First-principles data

DFT-PBEsol predicts that Tl substituting for Au at the Σ7 (321)[-111] symmetric tilt grain boundary in fcc Au (1 Tl per 0.32 nm² of GB, tension ⊥ GB, 0 K, fixed lateral cell, 44-site bicrystal, min. lateral size 5.1 Å, GB–GB distance 12 Å) (remark: not checked against measurements) has a last normal stress before it first gives way of 6.2 GPa.